Calculated properties

## ion-pair production in the gas phase (e + HfCl<sub>4</sub>(AsH<sub>3</sub>) → HfCl<sub>3</sub>(AsH<sub>3</sub>)⁺ + Cl⁻ + e)
r²SCAN-D4//ωB97X-D3(BJ) results
remark: not checked against measurements
thermochemical threshold energy at 0 K: 7.68 eV

## the gas-phase dissociative electron attachment e⁻ + CF3CF2CHF2 → CF3CF2CHF⁻ + F, parent molecule: 1,1,1,2,2,3,3-heptafluoropropane
PBE0-D3(BJ)//ωB97X-D3(BJ) results
remark: not checked against measurements
thermochemical threshold energy at 0 K: 3.28 eV

## the gas-phase dissociative ionization e⁻ + CdMe → Cd⁺ + CH3 + 2 e⁻
r²SCAN-D4//ωB97X-D3(BJ) results
remark: not checked against measurements
thermochemical threshold energy at 0 K: 9.28 eV

## electron-impact fragmentation of WF<sub>3</sub>(OH) gas into the positive ion WF<sub>3</sub>⁺ and the negative ion OH⁻
ωB97M-V//ωB97X-D3(BJ) results
remark: not checked against measurements; a ground state's spin is unsure; spin-contaminated
thermochemical threshold energy at 0 K: 11.30 eV

## dissociative electron attachment to gas-phase IrBr<sub>2</sub> yielding IrBr⁻ + Br
r²SCAN-D4//ωB97X-D3(BJ) results
remark: not checked against measurements; a ground state's spin is unsure
thermochemical threshold energy at 0 K: 1.65 eV

## gas-phase dissociative ionization e⁻ + PtHMe3 → PtHMe2 + CH3⁺ + 2 e⁻
ωB97M-V//ωB97X-D3(BJ) results
remark: not checked against measurements
thermochemical threshold energy at 0 K: 11.52 eV

## dissociative electron ionisation of an isolated MoF<sub>2</sub>(NH<sub>2</sub>) molecule into MoF(NH<sub>2</sub>)⁺, atomic fluorine and 2 outgoing electrons
PBE0-D3(BJ)//ωB97X-D3(BJ) results
remark: not checked against measurements
thermochemical threshold energy at 0 K: 13.11 eV

## gas-phase ion-pair formation e⁻ + GaMe2(OH) → GaMe2⁺ + OH⁻ + e⁻
B2GP-PLYP-D3(BJ)//ωB97X-D3(BJ) results
remark: not checked against measurements
thermochemical threshold energy at 0 K: 8.82 eV

## ion-pair production in the gas phase (e + BH(NH<sub>2</sub>)<sub>2</sub> → B(NH<sub>2</sub>)<sub>2</sub>⁺ + H⁻ + e)
PBE0-D3(BJ)//ωB97X-D3(BJ) results
remark: not checked against measurements
thermochemical threshold energy at 0 K: 9.67 eV

## gas-phase reaction e + V(OH)<sub>2</sub> → OH⁺ + V(OH) + 2e
B2GP-PLYP-D3(BJ)//ωB97X-D3(BJ) results
remark: not checked against measurements
thermochemical threshold energy at 0 K: 18.20 eV

## the gas-phase dissociative electron attachment e⁻ + ZnO → Zn + O⁻
ωB97M-V//ωB97X-D3(BJ) results
remark: not checked against measurements; spin-contaminated; the neutral has a lower form
thermochemical threshold energy at 0 K: -0.36 eV

## dissociative electron attachment to gas-phase BCl<sub>2</sub>(PH<sub>3</sub>) yielding Cl⁻ and BCl(PH<sub>3</sub>)
PBE0-D3(BJ)//ωB97X-D3(BJ) results
remark: not checked against measurements; a ground state's spin is unsure; a ligand is only loosely held, with no true bond
thermochemical threshold energy at 0 K: 1.17 eV

## the gas-phase dissociative ionization e⁻ + Rh(CO)(PF3) → Rh(CO)⁺ + PF3 + 2 e⁻
PBE0-D3(BJ)//ωB97X-D3(BJ) results
remark: not checked against measurements
thermochemical threshold energy at 0 K: 9.41 eV

## gas-phase dissociative electron attachment e⁻ + TiEtCl → TiEt⁻ + Cl
CCSD(T)//ωB97X-D3(BJ) results
remark: not checked against measurements
thermochemical threshold energy at 0 K: 4.27 eV

## the gas-phase dissociative electron attachment e⁻ + PHBr → PH + Br⁻
CCSD(T)//ωB97X-D3(BJ) results
remark: not checked against measurements
thermochemical threshold energy at 0 K: -0.63 eV

## the gas-phase dissociative ionization e⁻ + TaF2Cl3 → TaF2Cl2 + Cl⁺ + 2 e⁻
CCSD(T)//ωB97X-D3(BJ) results
remark: not checked against measurements
thermochemical threshold energy at 0 K: 16.90 eV

## gas-phase reaction e + AsH<sub>2</sub>(NH<sub>2</sub>) → NH<sub>2</sub>⁺ + AsH<sub>2</sub> + 2e
r²SCAN-D4//ωB97X-D3(BJ) results
remark: not checked against measurements
thermochemical threshold energy at 0 K: 13.59 eV

## gas-phase ion-pair formation e⁻ + SiEt(NMe2)3 → SiEt(NMe2)2⁺ + NMe2⁻ + e⁻
PBE0-D3(BJ)//ωB97X-D3(BJ) results
remark: not checked against measurements
thermochemical threshold energy at 0 K: 8.69 eV

## the gas-phase dissociative electron attachment e⁻ + GaCl → Ga⁻ + Cl
ωB97M-V//ωB97X-D3(BJ) results
remark: not checked against measurements; an atom's spin-orbit lowering may be too small
thermochemical threshold energy at 0 K: 4.58 eV

## the gas-phase ion-pair formation e⁻ + GaFCl → GaCl⁺ + F⁻ + e⁻
ωB97M-V//ωB97X-D3(BJ) results
remark: not checked against measurements
thermochemical threshold energy at 0 K: 9.60 eV

## the gas-phase dissociative electron attachment e⁻ + SiHMe3 → SiMe3 + H⁻
PBE0-D3(BJ)//ωB97X-D3(BJ) results
remark: not checked against measurements
thermochemical threshold energy at 0 K: 3.21 eV

## electron-induced fragmentation of a free BCl<sub>2</sub>(O<sub>2</sub>CH) molecule into BCl<sub>2</sub> + O<sub>2</sub>CH⁺ + 2e⁻ with the ion in a rearranged structure
ωB97M-V//ωB97X-D3(BJ) results
remark: not checked against measurements
thermochemical threshold energy at 0 K: 13.15 eV

## gas-phase dissociative electron attachment e⁻ + iPr-fmd → (CH3)2CHNCNCH(CH3)2 + H⁻, parent molecule: the neutral radical of the N,N'-diisopropylformamidinato ligand
PBE0-D3(BJ)//ωB97X-D3(BJ) results
remark: not checked against measurements
thermochemical threshold energy at 0 K: 0.87 eV

## ion-pair production in the gas phase (e + NbOBr → NbO⁺ + Br⁻ + e)
B2GP-PLYP-D3(BJ)//ωB97X-D3(BJ) results
remark: not checked against measurements
thermochemical threshold energy at 0 K: 7.80 eV

## gas-phase dissociative ionization e⁻ + Nb(NtBu)F3 → NbF3 + NtBu⁺ (rearranged) + 2 e⁻
PBE0-D3(BJ)//ωB97X-D3(BJ) results
remark: not checked against measurements; a ground state's spin is unsure
thermochemical threshold energy at 0 K: 11.45 eV

## gas-phase dissociative ionization e⁻ + SeHPh → SeH + Ph⁺ + 2 e⁻
B2GP-PLYP-D3(BJ)//ωB97X-D3(BJ) results
remark: not checked against measurements
thermochemical threshold energy at 0 K: 11.35 eV

## the gas-phase dissociative ionization e⁻ + SiCl3(OPh) → SiCl2(OPh)⁺ + Cl + 2 e⁻
PBE0-D3(BJ)//ωB97X-D3(BJ) results
remark: not checked against measurements
thermochemical threshold energy at 0 K: 12.02 eV

## the gas-phase dissociative ionization e⁻ + AcOMe → CH3CO + OCH3⁺ (rearranged) + 2 e⁻, parent molecule: methyl acetate
CCSD(T)//ωB97X-D3(BJ) results
thermochemical threshold energy at 0 K: 11.41 eV

## gas-phase dissociative electron attachment e⁻ + RuCp(dmpd) → RuCp⁻ + dmpd, dmpd: 2,4-dimethylpentadienyl
B2GP-PLYP-D3(BJ)//ωB97X-D3(BJ) results
remark: not checked against measurements; the double hybrid and the other functionals disagree; a ground state's spin is unsure; spin-contaminated
thermochemical threshold energy at 0 K: 5.28 eV

## gas-phase dissociative ionization e⁻ + Al(O)Me → AlMe + O⁺ + 2 e⁻
r²SCAN-D4//ωB97X-D3(BJ) results
remark: not checked against measurements
thermochemical threshold energy at 0 K: 19.11 eV

## gas-phase dissociative ionization e⁻ + Ge(NMe2)4 → Ge(NMe2)3 + NMe2⁺ + 2 e⁻
ωB97M-V//ωB97X-D3(BJ) results
remark: not checked against measurements; a ground state's spin is unsure; the ion is taken intact, though it has a lower isomer
thermochemical threshold energy at 0 K: 11.95 eV

## gas-phase dissociative ionization e⁻ + BH(OtBu) → BH⁺ + OtBu + 2 e⁻
B2GP-PLYP-D3(BJ)//ωB97X-D3(BJ) results
remark: not checked against measurements
thermochemical threshold energy at 0 K: 14.81 eV